KTi8Nb4TlPb2Sn3 (C2/m) by r2SCAN+rVV10 → theoretical density 7.46 g cm⁻³, energy relative to the most stable decomposition products 52 meV atom⁻¹, E_coh 4.81 eV per atom, DOS(E_F) 0.79 per eV per atom
Na2Sr10Zn12O22(O2) (P1) by r²SCAN → theoretical density 5.28 g cm⁻³, energy relative to the most stable decomposition products 52 meV atom⁻¹, E_coh 4.31 eV per atom
CaAg2Sn2Cl8 (calcium silver tin chloride) (Pnn2) by r2SCAN+rVV10 → theoretical density 3.70 g cm⁻³, energy relative to the most stable decomposition products 58 meV atom⁻¹, E_coh 3.36 eV per atom
V2W4O17 (vanadium tungsten oxide) (C2/m) by r²SCAN → theoretical density 5.16 g cm⁻³, energy relative to the most stable decomposition products 37 meV atom⁻¹, E_coh 6.22 eV per atom